Calculated properties

With HSE06, we obtain for Rb3SF (Pm-3m) a calculated electronic band gap of 3.0 eV. Calculations on CdO7Si2Zr (C2, monoclinic) with v2-sregTM yield a calculated electronic band gap of 3.8 eV. Calculations on Al3Co4Si (P4/mmm, tetragonal) (5 GPa) with PBEsol yield a calculated electronic band gap of 0.0 eV. With PBEsol, we obtain for BaSrScNbO6 (R3) a calculated electronic band gap of 2.9 eV. Calculations on C2F3N (Cmc21) (at 3 GPa) with HSE06+D3 yield a calculated electronic band gap of 8.7 eV. Calculations on Cl2Mn (P21, monoclinic) (in the unit cell of CrCl2) with r2SCAN+rVV10 yield a calculated electronic band gap of 2.9 eV. Calculations on AgCuGa2SeTe3 (Cm, monoclinic) with EV93 (remark: doubtful: so small a gap may close between the k-points) yield a calculated electronic band gap of 0.1 eV. With r²SCAN, we obtain for Nb7Ni6 μ phase (20 GPa) a calculated electronic band gap of 0.0 eV.